Calculations on a Ga atom (with a share of the trapped electrons; neighbours O at 1.94, 1.97, 2.01 and 2.04 Å; nearest metal Ga at 2.52 Å; 1.43 Å from the defect) at an O vacancy (charge 0; the missing O was bonded to 3 Ga; nearest metals Ga at 1.4 Å, Ga at 1.7 Å, Ga at 2.3 Å, Ga at 3.3 Å and Ga at 3.4 Å) in Ga2O3 in the amorphous state with LAK ΔSCF on r2SCAN geometries (remark: not checked against measurements; a learned potential made the glass; includes a lasting rearrangement of the glass) yield an EB(Ga 2p) − ⟨EB(Ga 2p, defect-free film)⟩ of -0.84 eV.
With HSE06 ΔSCF on r2SCAN geometries, we obtain for a Ga atom (neighbours O at 1.81, 1.83, 1.88 and 2.07 Å; nearest metal Ga at 2.84 Å; 2.88 Å from the defect) at an O vacancy (charge +2; the missing O was bonded to 1 In and 2 Ga; nearest metals In at 2.3 Å, Ga at 2.5 Å, Ga at 2.9 Å, Ga at 3.1 Å and Ga at 3.3 Å) in amorphous In-Ga-O with In:Ga = 1:5 (remark: not checked against measurements; a learned potential made the glass; includes a lasting rearrangement of the glass; without the cell's charged background, about 0.2 eV higher per unit of positive charge) an EB(Ga 2p) − ⟨EB(Ga 2p, defect-free film)⟩ of 0.93 eV.